PET-MAD-S 1.6 (machine-learned potential) run on Ag2BiCl6K (R-3) finished: energy of formation = -1.19 eV per atom
optB88-vdW run on MnNiRhTa (I-4m2) (remark: doubtful: it includes the strain energy of another functional's geometry) finished: energy of formation = -0.29 eV per atom
GGA-PBEsol run on BeCdZn2O4 (R3m) finished: lowest optical phonon at the zone centre (negative if imaginary) = 35.92 cm⁻¹
r²SCAN run on ordered In0.6Ga0.4P0.4Sb0.6 (C2), (010) biaxial strain, ε = +0.8% finished: energy relative to the unstrained cell = 0.967 meV/atom, mean in-plane stress, positive in tension = 0.669 GPa
PBEsol+D3(BJ) run on zinc-blende cadmium telluride, [001], [110] shear strain component = +2.25% finished: energy relative to the unstrained cell = 1.044 meV/atom, shear stress = 0.446 GPa
HSE06 run on Ce3Ni2O6 (I4/mmm) (remark: doubtful: it includes the strain energy of another functional's geometry) finished: energy of formation = -2.89 eV per atom
LDA run on ScSr2 (I4/mmm) finished: elastic constant C33 = 28.66 GPa, elastic constant C44 = 23.17 GPa, resistivity times mean free path, ρλ (mean over directions) = 26.06 10⁻¹⁶ Ω m², resistivity times mean free path, ρλ (in the basal plane) = 22.52 10⁻¹⁶ Ω m², resistivity times mean free path, ρλ (along c) = 37.99 10⁻¹⁶ Ω m², Poisson's ratio (Hill average) = 0.268
GGA-PBEsol run on Ag2LaTe4Y (P2_1) finished: hole mass (harmonic mean over directions) = 0.362 m_e, shear modulus (Hill average) = 19.32 GPa, Young's modulus (Hill average) = 50.45 GPa, highest zone-centre vibration of the computed cell = 181.5 cm⁻¹, energy of mixing from YAgTe2 and LaAgTe2 in the P212121 structure = 3.674 meV/atom, Poisson's ratio (Hill average) = 0.305
optPBE-vdW run on magnesium bromide (R-3m) finished: energy of formation = -1.82 eV per atom [lab value: MgBr2 (CdI2 type, P-3m1): formation enthalpy -123.7 kcal/mol (298 K)]
r²SCAN run on LuBrI2 (P21/m) finished: mean electron mass = 0.87 electron masses
N12 run on MgHg4STe4 (I-4m2), -0.75% biaxial strain in the (001) plane (remark: without LO-TO splitting) finished: top optical phonon = 259 cm⁻¹
r²SCAN run on CoMgMn3O8 (P6_3mc) (remark: not the ground state) finished: elastic constant C44 = 54.53 GPa, highest zone-centre vibration of the computed cell = 726.0 cm⁻¹, largest spin moment on one atom = 2.642 μB, energy of mixing from Mg2Mn3O8 and Co2Mn3O8 in the P63mc structure = -9.902 meV/atom, Poisson's ratio (Hill average) = 0.301, longitudinal speed of sound in a polycrystal = 7.544 km/s
HSE06 run on HfSbSr (I4/mmm) finished: lowest optical phonon at the zone centre (negative if imaginary) = 80.84 cm⁻¹
r²SCAN run on TiV3C4 (Pmm2) finished: density of states within about 0.4 eV of the Fermi level = 0.552 states/eV per atom, highest zone-centre vibration of the computed cell = 714.1 cm⁻¹
OFR2 run on HfZrPtTe4S2 (Cm) (remark: doubtful: it includes the strain energy of another functional's geometry) finished: energy of mixing from HfZrPtS6 and HfZrPtTe6 in the Cm structure = 103.7 meV/atom
HSE06 run on ZrAgCu4 (F-43m) finished: lowest optical phonon at the zone centre (negative if imaginary) = 107.7 cm⁻¹